Calculated properties

Calculations on Nb2GaC MAX phase (P63/mmc) (+2.4% biaxial strain in the (11-20) plane, other dimensions held) with DFT-r2SCAN yield a mean distance to the nearest neighbour of 2.372 Å, a shortest distance from Nb to its first shell of neighbours of 2.198 Å and a longest distance from Nb to its first shell of neighbours of 2.222 Å.
With DFT-PBEsol, we obtain for ordered BePbP₁.₅Sb₀.₅ (#5) (using the Be₂Sn₂P₃Sb cell parameters) (remark: without LO-TO splitting) a highest zone-center phonon of 633 cm⁻¹.
With DFT-HSE06, we obtain for Si₅C₃Ge₂ (#119) (-1.6% (001) biaxial strain) a density of states within about 0.2 eV of the Fermi level of 0.141 states/eV per atom and a mean in-plane stress, positive in tension of -2.642 GPa.
Calculations on CsSbCl6 (R-3) (-1.2% biaxial strain in the (0001) plane) with r2SCAN+D3(BJ)-ATM yield a volume of 29.0 Å³ per atom.